Calculated properties

An ultrathin sheet of OsO2Cl2 in I4/mmm, No. 139 (3 ML) was studied in HSE06+D3(BJ) (remark: doubtful: the run may have ended in a false, metastable or unconverged electronic or spin state), where its density of states N(E) averaged over approximately EF ± 0.2 eV equals 0.415 states/eV per atom and its spin polarization P close to the Fermi level equals -30.41 %.
Within DFT (r2SCAN), the (110) surface of ZrPdNiSn intermetallic in F-43m, No. 216 (d_slab = 6.8 Å) is found to have a density of states N(E) averaged over approximately EF ± 0.2 eV of 0.741 states/eV per atom.
Within HSEsol, a (0001)-oriented film of V4Mo intermetallic (approx. thickness: 9 Å, orientation: {111} (parent cubic basis), substitution: Ta for outermost V) is found to have a density of states N(E) averaged over approximately EF ± 0.2 eV of 1.026 states/eV per atom.
Within hybrid DFT (HSE06), the (10-10) surface of La6AlSb2 in P-62m (22.0 Å film) is found to have a density of states N(E) averaged over approximately EF ± 0.2 eV of 1.077 states/eV per atom.
The (100) surface of Zr2Si (dizirconium silicide) in I4/mmm, No. 139 (d_slab = 5.8 Å) was studied in DFT (PBEsol), where its density of states N(E) averaged over approximately EF ± 0.2 eV equals 1.091 states/eV per atom.
Within PBEsol+SOC, a (001)-oriented film of Ti2Co intermetallic (approx. thickness: 10 Å, orientation: {100} (parent cubic basis), substitution: V for outermost Ti) is found to have a density of states N(E) averaged over approximately EF ± 0.2 eV of 1.466 states/eV per atom, a maximum spin magnetic moment on a single atom of 1.554 μB and a magnitude of the largest atomic orbital magnetic moment of 0.016 μB.
Within DFT (LDA), the (001) surface of V2Pt intermetallic in Fmmm, No. 69 (d_slab = 11.7 Å) is found to have a density of states N(E) averaged over approximately EF ± 0.2 eV of 1.458 states/eV per atom.
Within SCC-DFTB (tight binding), the (10-11) surface of 4H-metallic silver (d_slab = 11.4 Å) is found to have a density of states N(E) averaged over approximately EF ± 0.2 eV of 0.342 states/eV per atom.